Simulation summary

compound & space group & system & theory & remark & result \\
\hline
VSb$_2$ (vanadium diantimonide) & I4/mcm & -3% isotropic strain within the (110) plane & PET-OMat-S (machine-learned potential) & - & lowest optical phonon at the zone centre (negative if imaginary) 92.07 cm⁻¹ \\
Sc1 Zn2 & P-3m1 & - & DFT-PBEsol & - & lowest optical phonon at the zone centre (negative if imaginary) 85.93 cm⁻¹ \\
ZrPt2Se3Te3 & P3m1 & - & r2SCAN+D3(BJ) & - & lowest optical phonon at the zone centre (negative if imaginary) 25.39 cm⁻¹ \\
Ag2 Cl3 Hg1 I1 & P1 & - & PET-OMat-S (machine-learned potential) & - & lowest optical phonon at the zone centre (negative if imaginary) 27.15 cm⁻¹ \\
Cd1 Mg2 O4 Zn1 & P-4m2 & uniaxial strain ε = +0.5% along [001] & DFT-r2SCAN & - & lowest optical phonon at the zone centre (negative if imaginary) 78.36 cm⁻¹; mean electronic relative permittivity 3.696; long-wavelength refractive index (mean over directions) 1.922 \\
Ge2 Ir1 Ru1 & P4/mmm & - & DFT-PBEsol & - & lowest optical phonon at the zone centre (negative if imaginary) 93.53 cm⁻¹ \\
Ba2 La1 Nb1 O6 & C2/m & - & r2SCAN+D3(BJ) & - & lowest optical phonon at the zone centre (negative if imaginary) 65.44 cm⁻¹; mean electronic relative permittivity 4.495; long-wavelength refractive index (mean over directions) 2.120 \\
Ca3 S5 Se3 Zn5 & P3m1 & - & PET-OMat-S+D3(BJ) (machine-learned potential) & - & lowest optical phonon at the zone centre (negative if imaginary) -30.24 cm⁻¹ \\
Ag2SbS3 & Imm2 & - & MACE-MPA-0 (machine-learned potential) & - & lowest optical phonon at the zone centre (negative if imaginary) 35.68 cm⁻¹ \\
Al4 Ga3 In1 La2 & Amm2 & - & SevenNet-l3i5 (machine-learned potential) & - & lowest optical phonon at the zone centre (negative if imaginary) 38.76 cm⁻¹ \\
As1 Ga7 Sb6 & R3m & - & DFT-PBEsol & metallic, and in good metals electrons carry most of the heat; the lattice part leaves out scattering by electrons, so may be too high & lowest optical phonon at the zone centre (negative if imaginary) 26.66 cm⁻¹; mean lattice thermal conductivity at 300 K 17.81 W/(m K); lattice thermal conductivity across the c axis at 300 K 18.73 W/(m K); lattice thermal conductivity along the c axis at 300 K 15.98 W/(m K); mean lattice thermal conductivity at 300 K with a single isotope of each element 18.14 W/(m K) \\
Cu2 In1 O2 Sc1 Te2 & P4mm & - & DFT-r2SCAN & - & lowest optical phonon at the zone centre (negative if imaginary) 12.96 cm⁻¹ \\
As1 Bi3 In4 & P-43m & - & DFT-PBEsol & - & lowest optical phonon at the zone centre (negative if imaginary) 23.34 cm⁻¹ \\
Hg4 Se3 Te1 & R3m & -2.4% isotropic strain within the (11-20) plane & DFT-PBEsol & - & lowest optical phonon at the zone centre (negative if imaginary) 14.44 cm⁻¹ \\
S1 Sc2 Te1 & P6$_3$/mmc & - & DFT-PBEsol & - & lowest optical phonon at the zone centre (negative if imaginary) 84.31 cm⁻¹; resistivity from phonons at 300 K (in the basal plane) 23.65 μΩ cm; resistivity from phonons at 300 K (along c) 46.52 μΩ cm; electron-phonon coupling constant λ 0.124; electrons' mean free path at 300 K 16.94 nm \\
Cu1 Nb1 Zn1 & P-6m2 & constrained to the NbIrZn lattice & DFT-HSE06 & - & lowest optical phonon at the zone centre (negative if imaginary) 73.65 cm⁻¹ \\
Ti4BN3 & R-3m & - & GFN1-xTB (tight binding) & - & lowest optical phonon at the zone centre (negative if imaginary) 111.0 cm⁻¹ \\
Ag1 Gd1 O2 & R-3m & - & DFT-r2SCAN & - & lowest optical phonon at the zone centre (negative if imaginary) 79.29 cm⁻¹ \\
L21 TaCo$_2$Ga & - & - & PET-OMat-S (machine-learned potential) & - & lowest optical phonon at the zone centre (negative if imaginary) 173.5 cm⁻¹ \\
ScAl3N4 & P3m1 & +1% biaxial strain in the (0001) plane & DFT-r2SCAN & - & lowest optical phonon at the zone centre (negative if imaginary) 128.9 cm⁻¹; mean lattice thermal conductivity at 300 K 88.78 W/(m K); lattice thermal conductivity across the c axis at 300 K 112.0 W/(m K); lattice thermal conductivity along the c axis at 300 K 42.35 W/(m K); mean lattice thermal conductivity at 300 K with a single isotope of each element 88.84 W/(m K) \\
N1 Nb1 Zr1 & P4/nmm & - & SevenNet-l3i5 (machine-learned potential) & - & lowest optical phonon at the zone centre (negative if imaginary) 88.15 cm⁻¹ \\
cubic magnesium peroxide & - & uniaxial strain ε = -1.5% along [001] & DFT-PBEsol & - & lowest optical phonon at the zone centre (negative if imaginary) 215.0 cm⁻¹ \\
Co1 I1 Te1 & Pmmn & - & rVV10 & - & lowest optical phonon at the zone centre (negative if imaginary) 51.36 cm⁻¹ \\
Zr3C2 & R3m & - & PET-OMAD-S (machine-learned potential) & - & lowest optical phonon at the zone centre (negative if imaginary) 107.4 cm⁻¹ \\
MgTlAs & P4/nmm & - & DFT-r2SCAN & - & lowest optical phonon at the zone centre (negative if imaginary) 44.00 cm⁻¹ \\
Y2PdAg & P4/mmm & - & DFT-PBEsol & - & lowest optical phonon at the zone centre (negative if imaginary) 83.05 cm⁻¹ \\
Nb1 Pt2 & Immm & - & HSEsol & - & lowest optical phonon at the zone centre (negative if imaginary) 111.3 cm⁻¹ \\
Y6AlGaN2 & Fm-3m & - & DFT-r2SCAN & - & lowest optical phonon at the zone centre (negative if imaginary) 46.78 cm⁻¹ \\
rock-salt CsF & Fm-3m & +0.8% uniaxial strain along [001] & DFT-PBEsol & - & lowest optical phonon at the zone centre (negative if imaginary) 107.8 cm⁻¹ \\
Mo2 V3 & R-3m & uniaxial strain ε = -2.25% along [0001] & DFT-PBEsol & - & lowest optical phonon at the zone centre (negative if imaginary) 211.2 cm⁻¹ \\
Hg4ZnSe2Te3 & Imm2 & - & Stillinger-Weber (force field) & - & lowest optical phonon at the zone centre (negative if imaginary) 32.79 cm⁻¹ \\
Br6 Lu1 Na3 & R3 & constrained to the Na$_3$LuCl$_6$ lattice & PET-MAD-S 1.6+D3(BJ) (machine-learned potential) & - & lowest optical phonon at the zone centre (negative if imaginary) 56.66 cm⁻¹ \\